Calculated properties

At the r²SCAN level, interstitial O in ThFeAsN [P4/nmm] shows a change in cell volume induced by one extra oxygen atom of 16.9 Å3 and a change in total magnetization of the cell upon insertion of one O atom of 1.83 Bohr magnetons.
According to HSE, β-Zn2P2O7 has a theoretical E_gap of 5.9 eV.
At the HSE level, GaAlSb2 [R3m] shows a theoretical lowest direct bandgap of 1.00 eV, a theoretical band gap with SOC of 0.77 eV, a mass density of 4.85 g/cm3 and an energy above the convex hull of competing phases of 3 meV atom⁻¹.
Measurements on AlAs (F-43m) find a band gap of 2.15 eV (zincblende, 298 K). According to G0W0 from r²SCAN, zinc-blende AlAs has a theoretical E_g^QP (G₀W₀) of 2.44 eV.
According to r²SCAN+rVV10, Ga2SiTe [I-42d] has a mean atomic volume of 25 Å3/atom.
At the r²SCAN level, chalcopyrite LiGaTe2 [I-42d] shows a mass density of 4.57 g/cm3, an energy above the convex hull of competing phases of -30 meV atom⁻¹ and an atomisation energy per atom of 2.98 eV atom⁻¹.
At the r²SCAN level, Zr4CoPd [I422] shows a shear modulus of 17 GPa and a Young modulus of 50 GPa.
At the derived from the study of a defect (r²SCAN, against HSE06's band edges), and from the study of self-trapping (r²SCAN, with the carrier's self-interaction removed) level, BaZn2O3 [Immm] shows an energy to replace an electron hole with H⁺ of -0.80 eV.
At the r²SCAN level, Cu11Al9 [P2/m] shows a ΔH_f of -0.2 eV atom⁻¹.
According to r²SCAN, a (3 1 -2)-oriented surface of Fe8Ni [C2/m] has a surface energy γ of 2.5 J m⁻².
According to r²SCAN+rVV10, the (10-1) surface of Ti(NO3)4 [P21/c] has a surface energy γ of 0.2 J m⁻².
At the r²SCAN+rVV10 level, CaLaAlO4 [I4mm] shows a total magnetic moment per atom of 0.0 μ_B/atom.
According to r²SCAN, NaBa3Ir2O9 [P6_3/mmc] has a ΔH_f of -2.0 eV atom⁻¹.
According to r²SCAN+rVV10, Cu2BeSiTe4 [I-42m] has a ΔH_f of -0.2 eV atom⁻¹.
According to r²SCAN, a (1 0 0)-oriented surface of W11Al4 [P4_2/mnm] has a surface energy γ of 2.8 J m⁻².
According to r²SCAN, Pb7CuTi8O24 [P4mm] has a mass density of 7.12 g/cm3, an energy above the convex hull of competing phases of 18 meV atom⁻¹ and an atomisation energy per atom of 5.73 eV atom⁻¹.
According to G0W0 with spin-orbit coupling, Y4N2Te2S [C2/m] has a theoretical E_gap of 2.0 eV.
At the HSE level, X2-Sc2SiO5 [C2/c] shows a theoretical E_gap of 6.4 eV.
According to r²SCAN+rVV10, AuIn17Se27 [P1] has a ΔH_f of -0.6 eV atom⁻¹.
According to r²SCAN, a H interstitial defect (H(i)) in HoPdGa4 [Cmcm] (remark: 4f moments left out) has a single-atom hydrogen binding energy in the host of -0.59 eV, a change in cell volume induced by one extra hydrogen atom of 4.3 Å3 and a change in total magnetization of the cell upon insertion of one H atom of 0.00 Bohr magnetons.
According to r²SCAN, Ca5Al9 [R-3m] has a mass density of 2.34 g/cm3, an energy above the convex hull of competing phases of 11 meV atom⁻¹, an atomisation energy per atom of 3.39 eV atom⁻¹ and a DOS at the Fermi level of 0.45 per eV per atom.
According to r²SCAN+U with 1.5 eV on Cr, trirutile Cr2WO6 (u: Cr 1.5) has a η_OER of 0.57 V, a Gibbs free energy change for converting adsorbed OH to adsorbed O of 1.39 eV and a ΔG_OH* of 1.14 eV.
According to r²SCAN, Nb4NiB [P4/mcc] has a total magnetic moment per atom of 0.0 μ_B/atom.
According to r²SCAN, SrPdCu [Pnma] has a mass density of 6.76 g/cm3, an energy above the convex hull of competing phases of 66 meV atom⁻¹, an atomisation energy per atom of 3.60 eV atom⁻¹ and a DOS at the Fermi level of 0.36 per eV per atom.
According to r²SCAN+U+rVV10, NiAsO3 [P1] has a shear modulus of 50 GPa and a Young modulus of 130 GPa.
At the r²SCAN+U level, a (2 1 0)-oriented surface of trirutile Cr2TeO6 (remark: may be polar) shows a surface energy γ of 1.6 J m⁻².
According to r²SCAN+rVV10, Tb3Se2 [R-3m] (remark: 4f moments left out) has a maximum local magnetic moment of 0.18 Bohr magnetons, a μ_0M_s of 0.09 T and a modulus of the electron spin polarization P(E_F) of 34 %.
At the r²SCAN level, CaSbF5 [Cc] shows a mean atomic volume of 17 Å3/atom.
At the r²SCAN level, schafarzikite-type ZnSb2O4 shows a ΔH_f of -1.5 eV atom⁻¹.
At the r²SCAN level, a (1 3 0)-oriented surface of Ti3IrN [Cmcm] shows a work function φ of 4.2 eV.
At the HSEsol level, Ag2GaAlSe4 [I-4] shows a theoretical lowest direct bandgap of 1.79 eV, a theoretical band gap with SOC of 1.74 eV, a mass density of 5.42 g/cm3 and an energy above the convex hull of competing phases of 1 meV atom⁻¹.
At the r²SCAN level, the (-111) surface of Ba7SnW8N24 [P1] (remark: may be polar) shows a surface energy γ of 0.6 J m⁻².